Formula & Space group & Case & Functional & Remark & Result \\
\hline
hexagonal SrCuGe & P63/mmc & (11-20) surface plane, 8.3 Å slab & N12 & - & average DOS within approximately ±0.2 eV of the Fermi level 0.888 states/eV per atom \\
Nb2IrPd & - & (110)-cut slab, thickness ~8 Å, Ta replacing the outermost Nb atoms & PBEsol & - & average DOS within approximately ±0.2 eV of the Fermi level 0.850 states/eV per atom \\
rhombohedral LuHCl & R-3m & - & LDA (VWN) & - & average DOS within approximately ±0.2 eV of the Fermi level 0.147 states/eV per atom \\
hexagonal NiSn3 & P63/m & (10-10) surface plane, 12.2 Å slab & LDA & - & average DOS within approximately ±0.2 eV of the Fermi level 0.422 states/eV per atom \\
cubic IrCo2Ga & F-43m & (110) surface plane, 8.2 Å slab & r2SCAN+rVV10 & - & average DOS within approximately ±0.2 eV of the Fermi level 0.555 states/eV per atom; electron spin polarization in an energy window around EF -35.44 %; largest local magnetic moment (spin contribution) 2.279 μB \\
tetragonal Sc4AgCu & P4/mmm & (110) surface plane, 4.6 Å slab & r²SCAN & doubtful & average DOS within approximately ±0.2 eV of the Fermi level 0.900 states/eV per atom; largest local magnetic moment (spin contribution) 0.019 μB \\
tetragonal MgLa2Cu2 & P4/mbm & (101) surface plane, 3.5 Å slab & r²SCAN & - & average DOS within approximately ±0.2 eV of the Fermi level 1.354 states/eV per atom \\
Y3AuZn2 & P-3m1 & (11-20) surface, 12.5 Å film & PBEsol & - & average DOS within approximately ±0.2 eV of the Fermi level 0.868 states/eV per atom \\
hexagonal tin arsenide (SnAs) & P63/mmc & (10-10) surface plane, 10.3 Å slab & r²SCAN & doubtful & average DOS within approximately ±0.2 eV of the Fermi level 0.399 states/eV per atom \\
orthorhombic dimolybdenum carbide (Mo2C) & Pnnm & (001) surface plane, 10.5 Å slab & HSE06 & - & average DOS within approximately ±0.2 eV of the Fermi level 0.556 states/eV per atom \\
Mg3Y3Pd2Au & P-62m & - & r²SCAN & - & average DOS within approximately ±0.2 eV of the Fermi level 0.781 states/eV per atom \\
tetragonal SrNbIr & P4/nmm & (100) surface plane, 6.8 Å slab & LDA & - & average DOS within approximately ±0.2 eV of the Fermi level 1.307 states/eV per atom \\
orthorhombic TaMo & Pmmm & - & LDA & - & average DOS within approximately ±0.2 eV of the Fermi level 0.625 states/eV per atom \\
Zr2TiZn3 & P4/mmm & (101) surface, 12.2 Å film & WC & - & average DOS within approximately ±0.2 eV of the Fermi level 0.957 states/eV per atom \\
tetragonal BaScAu & P4/nmm & - & r2SCAN+D3(BJ)-ATM & - & average DOS within approximately ±0.2 eV of the Fermi level 1.496 states/eV per atom \\
hexagonal Hf6GaBi2 & P-62m & (10-10) surface plane, 13.1 Å slab & PBEsol & - & average DOS within approximately ±0.2 eV of the Fermi level 0.922 states/eV per atom \\
tetragonal ZrAu2 & I4/mmm & - & PBEsol & - & average DOS within approximately ±0.2 eV of the Fermi level 0.541 states/eV per atom; average electron speed at the Fermi level 2.481 10⁵ m/s \\
orthorhombic TaWSi & Ima2 & (010) surface plane, 9.0 Å slab & r²SCAN & - & average DOS within approximately ±0.2 eV of the Fermi level 0.811 states/eV per atom \\
Pt2SnBi & P-6m2 & (11-20) surface, 4.2 Å film & optB86b-vdW & doubtful & average DOS within approximately ±0.2 eV of the Fermi level 0.310 states/eV per atom \\
orthorhombic InPd4Sb3 & Imm2 & (100) surface plane, 8.1 Å slab & PBEsol & - & average DOS within approximately ±0.2 eV of the Fermi level 0.561 states/eV per atom \\
hexagonal Au3Ag & P-6m2 & (11-20) surface plane, 8.6 Å slab & LDA & - & average DOS within approximately ±0.2 eV of the Fermi level 0.299 states/eV per atom \\
cubic ZrAu2Al & Fm-3m & (110) surface plane, 4.6 Å slab & r2SCAN+SOC & - & average DOS within approximately ±0.2 eV of the Fermi level 0.756 states/eV per atom \\
orthorhombic Ti3Ru & Cmcm & (010) surface plane, 13.3 Å slab & r2SCAN+rVV10+SOC & - & average DOS within approximately ±0.2 eV of the Fermi level 0.932 states/eV per atom \\
La2Rh & - & (11-20) film, about 8 Å thick, with Y for the outermost La & optB88-vdW & - & average DOS within approximately ±0.2 eV of the Fermi level 1.089 states/eV per atom \\
tetragonal TiMo8 & I4/mmm & (100) surface plane, 9.4 Å slab & HISS & - & average DOS within approximately ±0.2 eV of the Fermi level 0.491 states/eV per atom \\
trigonal TiNbCAs & P-3m1 & (11-20) surface plane, 4.9 Å slab & PBEsol & - & average DOS within approximately ±0.2 eV of the Fermi level 0.552 states/eV per atom \\
tetragonal CaLa5 & P4/mmm & (110) surface plane, 10.3 Å slab & r²SCAN & - & average DOS within approximately ±0.2 eV of the Fermi level 1.682 states/eV per atom \\
Ru4Ir4Co & - & (100)-cut slab, thickness t ≈ 8 Å (ordered-cell indices), Rh substitution at the outermost Ir sites & LDA & - & average DOS within approximately ±0.2 eV of the Fermi level 1.355 states/eV per atom; electron spin polarization in an energy window around EF -3.35 %; largest local magnetic moment (spin contribution) 0.391 μB \\
tetragonal Zr3Fe2Cu & P4/mmm & (101) surface plane, 8.9 Å slab & WC & - & average DOS within approximately ±0.2 eV of the Fermi level 0.927 states/eV per atom \\
Au2Ag6Sb & - & (010) film, about 13 Å thick (on the ordered crystal's own axes), with Mg for the outermost Ag & HSE06 & - & average DOS within approximately ±0.2 eV of the Fermi level 0.313 states/eV per atom \\
tetragonal Zr2PdAl & P4/mmm & (110) surface plane, 10.6 Å slab & HSE12s & - & average DOS within approximately ±0.2 eV of the Fermi level 0.552 states/eV per atom \\
tetragonal MgPd5Al4 & P4/mmm & (110) surface plane, 4.3 Å slab & r2SCAN+D3(BJ) & doubtful & average DOS within approximately ±0.2 eV of the Fermi level 0.440 states/eV per atom \\